First-principles data

alpha-bismuth oxide [P2₁/c] by PBEsol => average electron effective mass 0.96 mₑ
copper telluride (Cu₂Te₃) [R3̄m] by HSE06+D3(BJ) => calculated E_gap 0.00 eV
Ni-Ga-Sn-Al compound Ni₂GaSnAl [P2₁/m] by LDA (remark: doubtful: it includes the strain energy of another functional's geometry) => total-energy difference E − E(ordered P2/m) 4.304 meV per atom
Cr-Mo compound Cr₄Mo₃ [C2/m], +2.25% biaxial strain in the (001) plane by r2SCAN (remark: doubtful: two programs disagree under PBEsol) => imaginary refractive index (589 nm) 4.418, imaginary refractive index (193 nm) 2.832
PtN₂O₂ [R3̄m], -1.2% uniaxial strain along [1-100] by HSE06+D3(BJ) => calculated E_gap 3.30 eV
lead selenide (Pb₅Se₆) [R3̄m] by r2SCAN+rVV10 => heat of formation -0.52 eV atom⁻¹
C7H5BrS2 [P21] by rVV10 => heat of formation 0.01 eV atom⁻¹
Cd₃ZnS₂Te₂ [R3m], +1% biaxial strain in the (0001) plane, other dimensions held by optB88-vdW => calculated E_gap 0.00 eV
niobium selenide (Nb₂Se₅) [Pmma] by r2SCAN => heat of formation -0.48 eV atom⁻¹
Ti2MoSe2Te4 [P3m1], on the lattice of Ta2MoSe2Te4 by rev-vdW-DF2 => mean density of states in a window of roughly ±0.2 eV centred on EF 0.503 states/eV per atom
Ni-Au-In compound NiAu₆In₂ [C2/m] by SevenNet-l3i5 (machine-learned potential) => frequency of the lowest Γ-point optical mode (negative values denote imaginary frequencies) 30.98 cm⁻¹
cobalt nickel antimonide (CoNi₆Sb) [P4/mmm], +1% biaxial strain in the (110) plane by r2SCAN => net spin moment 0.59 μB per atom
Al₄InGaP₄As₂ [Cm], +1.5% uniaxial strain along [001] by r2SCAN => largest Al–ligand distance in the first coordination shell 2.491 Å, strain averaged over the two transverse directions -0.360 %
NiCu3Al [I4mm] by SevenNet-l3i5 (machine-learned potential) (remark: without LO-TO splitting) => highest phonon wavenumber at q = 0 (without LO–TO splitting) 280 cm⁻¹
Ba-Pt-Cd-Ga compound BaPtCdGa₂ [I4̄m2], -2.25% uniaxial strain along [110] by PBEsol => mean atomic volume 22.2 Å³ per atom
Mo-Al compound Mo₂Al₃ [I4/mmm] by r2SCAN => elastic stiffness c44 99.06 GPa, Poisson's ratio (Hill) 0.300
Na₂SnBrI₃ [I4mm], at 1.5 GPa by PBEsol => calculated E_gap 0.57 eV
Sc₂FeGe₄Sn₂ [I4/mmm] by HSE06 => heat of formation -0.09 eV atom⁻¹
Sc₂SSe₂ [R3m] by LDA => calculated direct gap Eg,dir 1.855 eV
C₁₀H₂₄Cu₂N₄O₈ [P1̄], at 2 GPa by rev-vdW-DF2+U (remark: not the ground state) => largest local spin magnetic moment μ_spin 0.609 μ_B
Ba-Ni compound Ba₄Ni [Fdd2], +2% biaxial strain in the (001) plane, other dimensions held by WC => mean density of states in a window of roughly ±0.2 eV centred on EF 0.756 states/eV per atom
Y₃PS₂ [C2/c] by MACE-MPA-0 (machine-learned potential) => transverse wave speed cT in a polycrystalline solid 3.410 km/s, θD^el 403.1 K
CuAu-type NbIr, -2.4% biaxial strain in the (100) plane by vdW-DF3-opt2 (remark: doubtful) => strain energy per atom 31.44 meV per atom
Fe-Pd compound Fe₇Pd [Pmmm] by PBEsol => mean density of states in a window of roughly ±0.2 eV centred on EF 0.972 states/eV per atom, spin polarization near EF -17.84 %, polycrystalline shear modulus in the Voigt-Reuss-Hill approximation 75.21 GPa, polycrystalline Young's modulus (Hill) 198.4 GPa, largest local spin magnetic moment μ_spin 2.762 μ_B, MAE (positive for easy axis) 0.006 meV per atom